Calculated properties

Compound & Space group & System & experiment & Method & Result \\
\hline
rhombohedral Mn$_{2}$Co$_{5}$Sb & No. 166 & - & - & r²SCAN & average volume per atom 12.5 Å3/atom \\
cubic K$_{3}$Ni$_{4}$F$_{12}$ & No. 229 & - & - & r²SCAN & compression modulus 98 GPa \\
monoclinic LiGaSi$_{2}$O$_{6}$ & No. 5 & - & - & r²SCAN & crystallographic density D$_{x}$ 2.29 g cm⁻³; energy above the lowest-energy combination of other phases 69 meV atom⁻¹; cohesive energy (E$_{coh}$) 5.73 eV atom⁻¹ \\
AuGeP & R3m & - & - & HSE & computed E$_{gap}$ 1.21 eV \\
tetragonal BaCuNbSe$_{4}$ & No. 82 & - & - & DD-r2SCANH with spin-orbit coupling & computed E$_{gap}$ 2.31 eV \\
monoclinic RuOsTe$_{4}$ & No. 14 & - & - & HSE & computed lowest direct bandgap 0.71 eV \\
orthorhombic AsF$_{3}$ & No. 33 & - & - & r2SCAN+D4 & crystallographic density D$_{x}$ 3.53 g cm⁻³; energy above the lowest-energy combination of other phases -103 meV atom⁻¹ \\
BaCr2O4 & P21/m & - & - & r2SCAN+U & net spin moment 0.00 μB/atom \\
monoclinic La$_{2}$Co$_{13}$Si$_{4}$ & No. 12 & - & - & GGA-PBE & crystallographic density D$_{x}$ 7.73 g cm⁻³; energy above the lowest-energy combination of other phases 132 meV atom⁻¹; cohesive energy (E$_{coh}$) 5.11 eV atom⁻¹; density of states at the Fermi level 1.33 per eV per atom \\
tetragonal TlBiF$_{4}$ & No. 123 & - & - & r²SCAN & electronic contribution to the dielectric constant from r2SCAN 3.25 \\
ZrVN & P4/nmm & - & - & GGA-PBE & average volume per atom 12.9 Å3/atom \\
monoclinic Hg$_{4}$OF$_{2}$ & No. 9 & - & - & r2SCAN+rVV10 & crystallographic density D$_{x}$ 10.87 g cm⁻³; cohesive energy (E$_{coh}$) 1.99 eV atom⁻¹ \\
cubic Ra$_{4}$S$_{3}$ & No. 221 & - & - & r2SCAN+rVV10 & computed E$_{gap}$ 0.00 eV \\
monoclinic Fe$_{5}$NiAs$_{6}$ & No. 12 & - & - & r²SCAN & net spin moment 0.21 μB/atom \\
Cs2HgSnPo4 & P4/nbm & - & - & r2SCAN+rVV10 & enthalpy of formation -0.57 eV atom⁻¹ \\
Li4SiO4 & Cmcm & - & Li4SiO4 (P21/m): density = 2.33 g/cm³ & GGA-PBE & crystallographic density D$_{x}$ 2.40 g cm⁻³; energy above the lowest-energy combination of other phases -29 meV atom⁻¹; cohesive energy (E$_{coh}$) 4.97 eV atom⁻¹ \\
orthorhombic Mn$_{2}$P$_{3}$ & No. 54 & NSP calculation & - & r²SCAN & crystallographic density D$_{x}$ 5.47 g cm⁻³; cohesive energy (E$_{coh}$) 3.56 eV atom⁻¹; density of states at the Fermi level 0.867 per eV per atom \\
orthorhombic Na$_{2}$NiS$_{2}$ & No. 72 & - & - & r2SCAN+rVV10 & net spin moment 0.00 μB/atom \\
monoclinic CoGeTe & No. 14 & - & CoGeTe (orthorhombic, Pbca): band gap = 0.6 eV (approximate) & HSE & computed E$_{gap}$ 0.64 eV \\
monoclinic KH$_{3}$PO$_{4}$Cl & No. 4 & - & - & r2SCAN+rVV10 & average volume per atom 13.9 Å3/atom \\
orthorhombic K$_{4}$PdSe$_{4}$ & No. 40 & - & - & r2SCAN+rVV10 & net spin moment 0.00 μB/atom \\
MgFe2P2 & I4/mmm & - & - & GGA-PBE & net spin moment 0.00 μB/atom \\
monoclinic Cd(OH)$_{2}$ & - & - & - & r2SCAN+rVV10 & net spin moment 0.00 μB/atom \\
orthorhombic OsS$_{2}$ & No. 58 & - & OsS2 (Pa-3): formation enthalpy = -146.02 kJ/mol (298 K) & GGA-PBE & enthalpy of formation -0.35 eV atom⁻¹ \\
monoclinic ordered K$_{0.2}$Li$_{0.8}$Br & No. 4 & compare: mixture & - & PBE against the same mixture & formation energy from competing phases (GGA-PBE) -4 meV atom⁻¹ \\
SrCu2ThTe4 & C2/m & - & - & HSEsol & computed lowest direct bandgap 1.26 eV; crystallographic density D$_{x}$ 6.70 g cm⁻³ \\
LiNbO3-type LiTaO$_{3}$ & - & - & smallest direct gap = 4.9 eV (298 K) & r²SCAN & computed lowest direct bandgap 4.39 eV \\
tetragonal Cu$_{2}$As & No. 129 & - & - & r²SCAN & ratio of the DOS at E$_{F}$ to the average DOS on the emptier side 1.29; mean DOS on the emptier side of the Fermi level 0.25 per eV per atom \\
perovskite LaWN$_{3}$ & - & - & - & DD-r2SCANH with spin-orbit coupling & excess of the smallest direct bandgap over the fundamental bandgap at the DD-r2SCANH level 0.25 eV \\
hexagonal LuHSe & No. 194 & - & - & HSEsol & computed E$_{gap}$ 2.60 eV \\
Ra3Bi2O7 & I4/mmm & - & - & r²SCAN & enthalpy of formation -2.06 eV atom⁻¹ \\
hexagonal Th$_{4}$Pa$_{3}$Ru$_{3}$ & No. 186 & - & - & DFT-LDA & average volume per atom 23.8 Å3/atom \\